DFT results

With r2SCAN+rVV10, we obtain for a surface Ta atom (bonded to 5 N, and to F and C of the adsorbate; 0.1 Å below the adsorbate-free surface's top heavy atom) beside reacted hexafluorobutadiene (split into C4F2 (on N and Ta) and 4 × F (on Ta)) on structurally distorted (100)-oriented cubic TaN with a bare surface (adsorbed at a surface density of 0.65 × 10¹⁴ per cm²) (remark: the thin slab distorts; the surface is metastable, as it has a lower form; other products may be lower) a shortest bond length Ta-N of 2.13 Å, a longest bond length Ta-N of 2.46 Å, a bond length Ta-F (to the adsorbate) of 1.88 Å and a bond length Ta-C (to the adsorbate) of 2.16 Å.